formula	symmetry	system	theory	remark	result
(10-10)-oriented SnPb2S2Te surface	P-3m1, no. 164	3.7 Å thick layer	PBEsol	doubtful: the gap is so narrow that the bands may be crossed or inverted	calculated smallest direct gap 0.088 eV
Ti8CN3	P-4m2, no. 115	neutral missing Ti atom (V_Ti) (site 1 of 4), 24 atoms per supercell	mBEEF	-	density of states within about 0.4 eV of the Fermi level 0.604 states/eV per atom